Simulation summary

We ran r2SCAN+rVV10 on a shorted capacitor of polar (Pca21) Hf0.5Zr0.5O2 (001) between Pd(110) electrodes (8 cation planes thick, ordered alloy, fcc Pd strained to fit the film, abrupt single-domain model, polarization counted from cubic fluorite, at the interface that the polarization points toward) (remark: not checked against measurements; an electrode reconstructed) and found that its distance from the film's outermost cations to the electrode's first plane is 2.28 Å, its buckling of the electrode's first plane is 0.73 Å, its Bader charge of the nearer half of the electrode is -2.12 e/nm², its mean Bader charge of the film's outermost O is -1.23 e and its greatest height of the film's O beyond its outermost cations is 0.64 Å.
When tetragonal (P4mm) PbTiO3(001) sandwiched between short-circuited Cu(001) electrodes (16 cation planes thick, ending in TiO2 below and PbO above, fcc Cu strained to fit the film, abrupt single-domain model, polarized toward the top interface, reached by spontaneous reversal from the opposite polarity, at the interface that the polarization points toward) is calculated with r2SCAN+rVV10 (remark: not checked against measurements; the electrode is strained by up to 8.7%; the film reconstructed here), the distance from the film's outermost cations to the electrode's first plane is 2.47 Å, the buckling of the electrode's first plane is 0.20 Å, the Bader charge of the nearer half of the electrode is -0.78 e/nm², the mean Bader charge of the film's outermost O is -1.18 e and the greatest height of the film's O beyond its outermost cations is -0.36 Å.
We ran r2SCAN+rVV10 on a P42/nmc-phase ZrO2(100) slab between two N-terminated TiN(111) contacts held at the same potential (8 cation planes thick, clamped to the polar phase's lattice, pseudocubic indices, fourfold axis in the plane along the polar phase's long axis, rock-salt TiN strained to fit the film, abrupt single-domain model, at the wider of its two interfaces) (remark: not checked against measurements; an electrode reconstructed; the film reconstructed here) and found that its distance from the film's outermost cations to the electrode's first plane is 3.20 Å, its buckling of the electrode's first plane is 0.27 Å, its Bader charge of the nearer half of the electrode is 0.12 e/nm², its mean Bader charge of the film's outermost O is -1.28 e and its greatest height of the film's O beyond its outermost cations is 0.77 Å.
We ran r2SCAN+rVV10 on a shorted capacitor of tetragonal (P4mm) PbTiO3 (001) on SrO-ended SrRuO3(001) and under Au(001) (17 cation planes thick, ending in TiO2, cubic perovskite SrRuO3 and fcc Au strained to fit the film, abrupt single-domain model, polarized away from the top interface, at the interface that the polarization points toward) (remark: not checked against measurements; the top electrode is strained by up to 5.7%) and found that its distance from the film's outermost cations to the electrode's first plane is 1.93 Å, its buckling of the electrode's first plane is 0.25 Å, its Bader charge of the nearer half of the electrode is -0.08 e/nm², its mean Bader charge of the film's outermost O is -1.29 e and its greatest height of the film's O beyond its outermost cations is -0.17 Å.